| Compound | Symmetry | System | Method | Remark | Result |
|---|---|---|---|---|---|
| cubic IrLa₂Rh | Fm-3m | - | r2SCAN+D3(BJ)-ATM | doubtful | ⟨vF⟩ 3.744 10⁵ m/s |
| cubic CoGeSn | F-43m | - | SOGGA | doubtful | ⟨vF⟩ 5.894 10⁵ m/s |
| tetragonal ScZr₂ | I4/mmm | - | DFT (LDA) | doubtful | ⟨vF⟩ 2.389 10⁵ m/s |
| orthorhombic IrRuW₂ | Cmmm | - | HISS | doubtful | ⟨vF⟩ 7.288 10⁵ m/s |
| alpha-tantalum hemicarbide | - | under biaxial strain of +1.6% in the (11-20) plane | r2SCAN+SOC | doubtful | ⟨vF⟩ 3.678 10⁵ m/s |
| tetragonal CuLaSc₂ | P4mm | - | DFT (r2SCAN) | - | ⟨vF⟩ 3.093 10⁵ m/s; spin polarisation near the Fermi level -7.55 %; directionally averaged bare plasma frequency 3.126 eV; ħω_p,ab 3.649 eV; c-axis Drude plasma frequency 1.640 eV; orientationally averaged ρλ figure of merit 19.49 10⁻¹⁶ Ω m² |
| rock-salt ZnTe | Fm-3m | - | WC | doubtful | ⟨vF⟩ 6.509 10⁵ m/s |
| tetragonal Co₂LaZr | P4/mmm | - | DFT (r2SCAN) | doubtful | ⟨vF⟩ 2.521 10⁵ m/s |
| monoclinic ordered W₀.₅Mo₀.₅Al | Pm | - | DFT (r2SCAN) | doubtful | ⟨vF⟩ 5.191 10⁵ m/s |
| Au2SbTe | P-6m2 | on the lattice of Cu2SbTe | DFT (r2SCAN) | doubtful | ⟨vF⟩ 11.04 10⁵ m/s |
| tetragonal AlGeMn₂ | I4mm | [110] axis strained uniaxially by +1% | HSEsol | - | ⟨vF⟩ 3.736 10⁵ m/s; E_strain 1.240 meV/atom; stress along the uniaxial loading direction (positive for tension) 3.126 GPa |
| B2 IrTi | - | - | AM05 | doubtful | ⟨vF⟩ 2.990 10⁵ m/s |